Simulation summary

formula, space group, system, functional, remark, result
molybdenum nitride trichloride (MoNCl3), P-1, "neutral chlorine monovacancy (site 4 of 6), 40-atom host supercell", LDA, -, net spin magnetisation per cell 0.999 μ_B; highest spin magnetic moment among all atomic sites 0.500 μ_B
GaAl5N5P, R3, "oxygen replacing nitrogen (site 2 of 3), 1 of 10 replaced", mBJ, -, net spin magnetisation per cell 1 μ_B; highest spin magnetic moment among all atomic sites 0.313 μ_B
LaRuSbO6, P312, "bismuth replacing ruthenium, 1 of 6 replaced", vdW-DF2, -, net spin magnetisation per cell 11 μ_B; highest spin magnetic moment among all atomic sites 1.621 μ_B
CuCoSnS4, Imma, "iron replacing cobalt, 1 of 4 replaced", r²SCAN, -, net spin magnetisation per cell 1 μ_B; highest spin magnetic moment among all atomic sites 1.179 μ_B
Rb2PdP2, Cmcm, "neutral P interstitial, 30-atom cell", PBEsol, -, net spin magnetisation per cell 1 μ_B; highest spin magnetic moment among all atomic sites 0.193 μ_B
LiLa2FeO6, R-3, "tungsten replacing iron, 1 of 4 replaced", r2SCAN+rVV10, not the ground state, net spin magnetisation per cell 8 μ_B
spinel SnGe2N4, -, "neutral germanium monovacancy, 28-atom host supercell", r²SCAN, -, net spin magnetisation per cell 4 μ_B; highest spin magnetic moment among all atomic sites 0.618 μ_B
LaZn3N3, P6_3/mmc, "neutral nitrogen monovacancy (3-fold site), 42-atom host supercell", r²SCAN, doubtful: two programs disagree under PBEsol, net spin magnetisation per cell 1 μ_B
In4P3Sb, Pmm2, "neutral Sb vacancy, 32-atom cell", r²SCAN, -, net spin magnetisation per cell 1 μ_B
Co7Ge3Si, P3m1, "antimony replacing germanium (8-fold site), doped with 16.7% antimony", EV93, doubtful, net spin magnetisation per cell 7.03 μ_B
L12 Pd3Sn, Pm-3m, "ruthenium replacing tin, 1 of 8 replaced", PBEsol+SOC, "doubtful: the moment doesn't fit the electron count, so bands are partly filled on this k-mesh", net spin magnetisation per cell 3.781 μ_B; highest spin magnetic moment among all atomic sites 2.152 μ_B; largest absolute orbital contribution to an atom's magnetic moment 0.074 μ_B
α-vanadium pentoxide, Pmmn, "gold replacing vanadium, 1 of 8 replaced", r2SCAN+rVV10, -, net spin magnetisation per cell 2 μ_B; highest spin magnetic moment among all atomic sites 1.034 μ_B
Y4N2STe2, C2/m, "neutral hydrogen at an interstitial site, 27-atom host supercell", optPBE-vdW, doubtful, net spin magnetisation per cell 0.193 μ_B; highest spin magnetic moment among all atomic sites 0.022 μ_B
K2CdSn, Cmcm, "aluminum replacing cadmium, 1 of 8 replaced", HSE06, doubtful, net spin magnetisation per cell 1 μ_B
Al2PN, Cm, "oxygen replacing phosphorus (site 1 of 2), 1 of 9 replaced", r²SCAN, -, net spin magnetisation per cell 0.989 μ_B; highest spin magnetic moment among all atomic sites 0.128 μ_B
K2CuNiF6, I4/mmm, "barium replacing potassium, 1 of 6 replaced", vdW-DF, -, net spin magnetisation per cell 4 μ_B; highest spin magnetic moment among all atomic sites 1.509 μ_B
K2AcLaS4, P2/m, "barium replacing lanthanum, 1 of 4 replaced", LDA, doubtful, net spin magnetisation per cell 0.000 μ_B; highest spin magnetic moment among all atomic sites 0.000 μ_B
CdZnIn4O8, C2/m, "neutral In vacancy (6-fold site), 28-atom cell", HLE16, -, net spin magnetisation per cell 3.001 μ_B; highest spin magnetic moment among all atomic sites 0.572 μ_B
Fr4TeO5, I4, "Ta substituting for Te, 1 in 4", DD-RSH-CAM, -, net spin magnetisation per cell 1 μ_B
rocksaline MgMoN2, -, "vanadium replacing magnesium, 1 of 8 replaced", PBEsol, -, net spin magnetisation per cell 3 μ_B; highest spin magnetic moment among all atomic sites 1.989 μ_B
Y4S3O4, Amm2, "neutral yttrium monovacancy (site 3 of 3), 33-atom host supercell", PBEsol, "doubtful: the moment doesn't fit the electron count, so bands are partly filled on this k-mesh", net spin magnetisation per cell 0.837 μ_B; highest spin magnetic moment among all atomic sites 0.123 μ_B
Mg3Pb3P2TeO14, P321, "fluorine replacing oxygen (site 3 of 3), 1 of 28 replaced", r2SCAN+rVV10, -, net spin magnetisation per cell 1 μ_B; highest spin magnetic moment among all atomic sites 0.183 μ_B
V3Co5, Cmmm, "neutral cobalt on the vanadium site (next to 8 Co and 4 V), 32-atom host supercell", PBEsol, doubtful, net spin magnetisation per cell 0.453 μ_B
InAl2N3, Imm2, "neutral nitrogen monovacancy (next to 2 Al), 54-atom host supercell", PBEsol, -, net spin magnetisation per cell 0.926 μ_B; highest spin magnetic moment among all atomic sites 0.035 μ_B
A-site-ordered perovskite YMn3Al4O12, -, "lead replacing manganese, 1 of 6 replaced", r²SCAN, "not the ground state; doubtful: the cells may be in different spin or electronic states, so their differences needn't come from the stated change", net spin magnetisation per cell 21 μ_B
BaO6Cl2, Fdd2, "nitrogen replacing oxygen (site 2 of 3), 1 of 24 replaced", PBEsol, -, net spin magnetisation per cell 1 μ_B; highest spin magnetic moment among all atomic sites 0.299 μ_B
orthorhombic barium disilicide, Pnma, "titanium replacing barium (9-fold site), 1 of 8 replaced", EV93, -, net spin magnetisation per cell 1.998 μ_B; highest spin magnetic moment among all atomic sites 1.432 μ_B
Pb3Hf2SnO9, P3m1, "neutral hafnium monovacancy (site 1 of 2), 30-atom host supercell", TPSS, "doubtful: the moment doesn't fit the electron count, so bands are partly filled on this k-mesh", net spin magnetisation per cell 2.864 μ_B; highest spin magnetic moment among all atomic sites 0.820 μ_B
Ag3NO3Se, R3c, "tin replacing selenium, 1 of 4 replaced", PBEsol+D3(BJ), "doubtful: the moment doesn't fit the electron count, so bands are partly filled on this k-mesh", net spin magnetisation per cell 1.492 μ_B; highest spin magnetic moment among all atomic sites 0.120 μ_B
IrCuAl6, P4/mmm, "Mn substituting for Cu, 1 in 4", r²SCAN, doubtful, net spin magnetisation per cell 2.628 μ_B
chalcopyrite silver aluminum selenide, -, "titanium replacing aluminum, 1 of 10 replaced", BEEF-vdW, -, net spin magnetisation per cell 0.999 μ_B; highest spin magnetic moment among all atomic sites 0.857 μ_B
2H-ScCuO2, -, "platinum replacing scandium, 1 of 8 replaced", WC, -, net spin magnetisation per cell 1 μ_B; highest spin magnetic moment among all atomic sites 0.526 μ_B